First-principles data

With LDA, we obtain for tetragonal Ti5Rh4Pt intermetallic (P4/mmm) a calculated band gap E_g of 0.00 eV.

Calculations on hexagonal HfNbCS (P-6m2) with PET-OMat-S (machine-learned potential) yield a K_0 of 183 GPa.

Calculations on the (110) face of monoclinic MnAu8Cu2 intermetallic (C2/m) (7.7 Å thick film) with BEEF-vdW (remark: doubtful: it includes the strain energy of another functional's geometry) yield a specific surface energy of 1.00 J/m^2.

With HSE06, we obtain for the (100) face of orthorhombic SrPtGa3 intermetallic (Cmcm) (9.4 Å thick film) a calculated band gap E_g of 0.00 eV.